First-principles data

Compound, Symmetry, Case, Method, Remark, Result
anatase (TiO2), -, "H_{i}-Al_{Ti} pair, charge 0, atom: Al with 6 O at 1.85 to 1.96 Å, part of the defect", r2SCAN, -, QTAIM atomic charge of Al in the ground state 2.52 e
wurtzite AlN, "P63mc, No. 186", "N_{i}-N_{i} pair, charge +2, atom: Al with 5 N at 1.79 to 2.32 Å and 2 Al at 2.60 to 2.61 Å, 1.8 Å from the defect", r2SCAN, -, QTAIM atomic charge of Al in the ground state 2.38 e; change in Al Bader charge relative to the perfect crystal -0.02 e
sapphire (Al2O3), -, "Vac_{O}-C_{O} pair, charge 0", r2SCAN, -, average net Bader charge of 2 aluminum atoms at a distance of 1.7 Å from the defect centre 2.42 e; Bader charge on a single Al atom at 2.2 Å from the defect centre 2.44 e; Bader charge on a single O atom at 2.4 Å from the defect centre -1.68 e; Bader charge on a single Al atom at 2.4 Å from the defect centre 2.46 e; average net Bader charge of 2 oxygen atoms at a distance of 2.5 Å from the defect centre -1.70 e; Bader charge on a single O atom at 2.7 Å from the defect centre -1.69 e
β-Si3N4, -, "Vac_{N}-Al_{Si} pair, charge +2, on the N site with 3 Si at 1.73 Å, atom: Al with 3 N at 1.76 Å, part of the defect", r2SCAN, -, QTAIM atomic charge of Al in the ground state 2.38 e
α-cristobalite SiO2(101) with 4.9 single silanols per nm², -, "Al atom (in C4H9AlO; bonded to O and C, and to 2 O of the surface) of the adsorbed product of the step O-AlMe(OiPr)* + H → O-AlMe(OCMe2)* + H2 (earlier: AlMe2(OiPr) monomer binds at O-H and loses Me as CH4), coverage 0.61 per nm²", r2SCAN on r2SCAN+rVV10 geometries, the product may have lower forms, "atoms-in-molecules (AIM) charge on Al in the ground state 2.42 e; Al Bader charge (core-hole state, incl. hole charge) 2.75 e; adsorbate's uptake of Bader electrons in response to core ionisation (overstates the charge transfer) 0.24"
bare RuAl(110), -, "surface Al atom (bonded to 6 Ru and 4 Al, and to 2 Co of the adsorbate; 0.1 Å below the adsorbate-free surface's top heavy atom) beside reacted dicobalt hexacarbonyl tert-butylacetylene (split into C10H9Co2O4 (on Al and Ru), 2 × CO (on Ru) and H (on Ru)), coverage 1.00 per nm²", r2SCAN on r2SCAN+rVV10 geometries, other products may be lower, "atoms-in-molecules (AIM) charge on Al in the ground state 1.92 e; Al Bader charge (core-hole state, incl. hole charge) 0.44 e"
"H/Si0.5Ge0.5(100)-(2×1) with two H per dimer, one on each atom", -, "Al atom (bonded to H and 3 Cl) of intact adsorbed AlCl3, coverage 0.82 per nm²", r2SCAN on r2SCAN+rVV10 geometries, one random arrangement of the alloy, "atoms-in-molecules (AIM) charge on Al in the ground state 2.35 e; Al Bader charge (core-hole state, incl. hole charge) 2.43 e; adsorbate's uptake of Bader electrons in response to core ionisation (overstates the charge transfer) 0.25"
an extra Al atom in amorphous Al3O3N, -, "charge +3, mean over cells", r2SCAN, a learned potential made the glass, "Al Bader charge, transition-state configuration of migration 2.55 e; total spin moment at the transition state (TS) of the hop 0 Bohr magnetons; nearest-neighbor distance of Al at the transition state of migration 1.71 Å; network deformation energy of the glass in the activated state of the diffusion hop 6.94 eV"
W, Im-3m, "Al migration by the vacancy mechanism, on W's site, paired with a vacancy of W", r2SCAN, -, Bader charge on Al in the most stable configuration 1.46 e; magnetic moment of Al in the lowest-energy state 0.0 Bohr magnetons; ground-state relaxation volume -6.2 Å3; closest Al-W contact in the lowest-energy structure 2.73 Å
bare Al(111) surface, -, "surface Al atom (bonded to 8 Al, and to F of the adsorbate; 0.2 Å above the adsorbate-free surface's top heavy atom; one of 2 alike) beside the adsorbed product of the step MoF6 → MoF5* + F*, coverage 0.91 per nm²", r2SCAN on r2SCAN+rVV10 geometries, the product may have lower forms, "atoms-in-molecules (AIM) charge on Al in the ground state 0.70 e; Al Bader charge (core-hole state, incl. hole charge) -0.62 e; spread of initial-state Al 2p3/2 binding-energy shifts over like sites (maximum minus minimum) 0.19 eV"
unpassivated silicon (100) in the p(2×2) tilted-dimer structure, -, "Al atom (bonded to O and 2 C, and to Si of the surface) of intact adsorbed AlMe2(OiPr), coverage 0.85 per nm²", r2SCAN on r2SCAN+rVV10 geometries, "at best metastable, as a reacted form is lower", "atoms-in-molecules (AIM) charge on Al in the ground state 2.24 e; Al Bader charge (core-hole state, incl. hole charge) 1.89 e; adsorbate's uptake of Bader electrons in response to core ionisation (overstates the charge transfer) 0.79"
W2C, P-31m, "Al migration by the vacancy mechanism, on W's site, paired with a vacancy of W", r2SCAN, -, Bader charge on Al in the most stable configuration 2.20 e; magnetic moment of Al in the lowest-energy state 0.0 Bohr magnetons; ground-state relaxation volume -5.1 Å3; closest Al-C contact in the lowest-energy structure 2.10 Å
gaseous aluminium tribromide (AlBr3), -, "Al atom (bonded to 3 Br), isolated molecule", r2SCAN on r2SCAN+rVV10 geometries, -, "atoms-in-molecules (AIM) charge on Al in the ground state 2.25 e; Al Bader charge (core-hole state, incl. hole charge) 2.12 e"
monoclinic HfO2(001) between Ti3AlC(001) electrodes, -, Al atom (bonded to 8 Ti at 2.69 to 2.86 Å and 1 Hf at 3.00 Å; in the electrode's outer plane) in a stack, r2SCAN, one small model of the interface; the stack's own moments are left out, aluminum net charge from Bader partitioning of the ground-state density -1.29 e
bare NiAl (110) substrate, -, "surface Al atom (bonded to 6 Ni and 3 Al, and to O of the adsorbate; 0.2 Å above the adsorbate-free surface's top heavy atom) beside intact adsorbed Ti(OMe)4, coverage 1.08 per nm²", r2SCAN on r2SCAN+rVV10 geometries, -, "atoms-in-molecules (AIM) charge on Al in the ground state 1.86 e; Al Bader charge (core-hole state, incl. hole charge) 0.54 e"
Ge, "Fd-3m, No. 227", "Al_Ge at the (111) extrinsic stacking fault, charge -1", r2SCAN (VASP), -, "net atomic charge of Al from Bader analysis, site nearest the fault plane 1.8 e; distance from Al on the site closest to the fault plane to its nearest Ge neighbor 2.453 Å; distance of the Al atom from its nominal position when occupying the site nearest the fault plane 0.01 Å; Bader charge of Al far from the fault 1.8 e; smallest aluminum–germanium separation well away from the fault 2.451 Å; Al off-site displacement (far from the fault plane) 0.00 Å"
In1 N1, "P63mc, No. 186", "Al solute atom at an In lattice site near the I1 SF on (0001), charge 0", r2SCAN, -, "net atomic charge of Al from Bader analysis, site nearest the fault plane 2.48 e; nearest-neighbor distance of Al on the site nearest the fault plane 1.939 Å; Bader charge of Al far from the fault 2.48 e; shortest bond length of Al in the bulk-like region away from the fault 1.938 Å; V_rel (far from the fault) -12.3 Å3"
rhombohedral LaAlO3, "R-3c, No. 167", "Vac_{O}-Vac_{La} pair, charge -1, atom: Al with 6 O at 1.86 to 1.95 Å, 3.2 Å from the defect", r2SCAN, -, QTAIM atomic charge of Al in the ground state 2.52 e; change in Al Bader charge relative to the perfect crystal 0.00 e
bare Cu(111), -, "Al atom (bonded to Cl, and to 3 Cu of the surface) of intact adsorbed AlCl, coverage 1.14 per nm²", r2SCAN on r2SCAN+rVV10 geometries, -, "atoms-in-molecules (AIM) charge on Al in the ground state 1.69 e; Al Bader charge (core-hole state, incl. hole charge) 0.78 e; adsorbate's uptake of Bader electrons in response to core ionisation (overstates the charge transfer) 1.79"
excess Al atom in non-crystalline TeO2, -, "charge +3, mean over cells", r2SCAN, a learned potential made the glass; a saddle is unconfirmed, "Al Bader charge, transition-state configuration of migration 2.58 e; total spin moment at the transition state (TS) of the hop 0 Bohr magnetons; nearest-neighbor distance of Al at the transition state of migration 1.72 Å; network deformation energy of the glass in the activated state of the diffusion hop 6.49 eV"
an extra Al atom in amorphous TaB2, -, "relaxed from the largest voids, mean over sites", r2SCAN, a learned potential made the glass, QB(Al) at the TS of the lowest-Ea hop 2.01 e; Bader volume of Al at the transition state of the easiest hop 5.4 Å3; local magnetic moment of Al at the transition state of the lowest-barrier jump 0.0 Bohr magnetons; distance from Al to its nearest atom at the easiest hop's saddle 2.03 Å
Hf1 N1, "Fm-3m, No. 225", point defect Al_{Hf}, r2SCAN, -, QTAIM atomic charge q(Al) 2.52 e; magnetic moment on the Al atom 0.0 Bohr magnetons; V_rel -5.0 Å3; minimum Al-N distance 2.12 Å
Si2 W1, "I4/mmm, No. 139", Al interstitial migration, r2SCAN, -, net Bader charge of the Al atom in the transition state 2.03 e; μ(Al) at the transition state 0.0 Bohr magnetons; relaxation volume at the saddle point 22.2 Å3; d_min(Al-Si) at the TS 2.22 Å; d_min(Al-W) at the TS 2.48 Å
rutile SnO2, "P42/mnm, No. 136", "Ta_{Sn}-Al_{Sn} pair, charge 0, atom: Al with 6 O at 1.91 to 2.08 Å, part of the defect", r2SCAN, -, QTAIM atomic charge of Al in the ground state 2.53 e